DFT results

La5Sn2O12 (space group C2/m)
functional: DFT (r2SCAN)
ΔE_f: -3.03 eV per atom

Be2GeSb4Sn (space group I-4, #82)
functional: r²SCANh
theoretical bandgap: 0.60 eV